Calculations on an oxygen-site vacancy adjacent to nitrogen incorporated on the oxygen sublattice in rutile SnO2 (P42/mnm, tetragonal) (charge +2, spin 1/2, about C2v symmetry, nucleus: Sn with 4 O at 1.96 to 2.04 Å and 1 N at 2.07 Å, 2.07 Å from the atom with the most spin, mean of 2 alike) with PBEsol on HSE06 geometries (remark: the isotropic part lacks core polarization) yield an a_iso(¹¹⁹Sn) of 424 MHz and an axial component b of the tin-119 hyperfine tensor (A∥ = A_iso + 2b) of 8.05 MHz.